DFT results

tetragonal Pt-Pd-Li compound PtPd2Li (P4/mmm, no. 123)
functional: GGA-PBEsol
intrinsic resistivity at 300 K: 10.6 uOhm cm

cubic W (Im-3m, no. 229), uniaxial strain ε = +0.5% along [111]
functional: GGA-PBEsol
intrinsic resistivity at 300 K: 5.1 uOhm cm
observed: unstrained W (bcc, Im-3m): resistivity 5.6 μΩ cm

hexagonal molybdenum boride (MoB4) (P63/mmc, no. 194)
functional: GGA-PBEsol
intrinsic resistivity at 300 K: 8.6 uOhm cm

Mo2PtB2 (Immm), on the lattice of Mo2CoB2
functional: GGA-PBEsol
intrinsic resistivity at 300 K: 18.1 uOhm cm

Ti4AgAl3 (Pmmm)
functional: GGA-PBEsol
intrinsic resistivity at 300 K: 29.3 uOhm cm

orthorhombic Mo-Ir-Ni compound Mo2IrNi (Cmmm, no. 65)
functional: GGA-PBEsol
intrinsic resistivity at 300 K: 16.4 uOhm cm

orthorhombic titanium germanide (TiGe2) (Fddd, no. 70), at the lattice parameters of TiSi2
functional: r²SCAN
intrinsic resistivity at 300 K: 9.5 uOhm cm
observed: unstrained TiGe2 (Fddd): resistivity 20 μΩ cm

monoclinic VWGe2Si2 (C2/m, no. 12), at the lattice parameters of TaWGe2Si2
functional: r²SCAN
intrinsic resistivity at 300 K: 22.0 uOhm cm